When a surface Al atom (bonded to 3 N and F; 1.8 Å below the adsorbate-free surface's top heavy atom; one of 2 alike) beside intact adsorbed NH3 on AlN(0001), with three F for every four top Al atoms (coverage 1.00 per nm²) is calculated with HSE06 ΔSCF on r²SCAN+rVV10 geometries (remark: its lab check passed, but had no case like this; the slab has an unscreened polarization field; the slab's own field lowers the top's lines by roughly 0.55 eV against the substrate's; a bond of the surface opens), the Al 2p3/2 core-level shift with respect to the substrate line is 0.93 eV.
We ran r²SCAN ΔSCF on r²SCAN+rVV10 geometries on a surface Al atom (bonded to 5 O, and to O of the adsorbate; 1.6 Å below the adsorbate-free surface's top heavy atom) beside intact adsorbed EtOH on hydroxylated α-Al₂O₃(11̄02) substrate with 4.1 × 10¹⁴ terminal and 4.1 × 10¹⁴ bridging OH groups per cm² (coverage 0.82 per nm²) and found that its Al 2p3/2 core-level shift with respect to the substrate line is 0.26 eV, its Al 2p3/2 BE shift from the substrate line (initial-state part only) is 0.09 eV and its final-state contribution to the Al 2p3/2 core-level shift relative to the substrate peak is 0.17 eV.